Simulation summary

Calculations on thortveitite-type In2Ge2O7 in C2/m with DFT (r2SCAN) yield a density of 5.64 g/cm³, an energy above competing phases of 12 meV/atom and a cohesive energy of 4.75 eV/atom. Calculations on Li2Mg3SnP4 in I-42m with DFT (r2SCAN) yield a density of 2.62 g/cm³, an energy above competing phases of 80 meV/atom and a cohesive energy of 3.14 eV/atom. With r2SCAN+U+rVV10, we obtain for Cu3O2(O2) in P21/c a density of 6.12 g/cm³ and an energy above competing phases of 99 meV/atom. Calculations on KV₄S₈ in No. 160 with DFT (r2SCAN) yield a density of 2.69 g/cm³, an energy above competing phases of 15 meV/atom, a cohesive energy of 4.49 eV/atom and a states at Fermi level of 0.27 per eV per atom.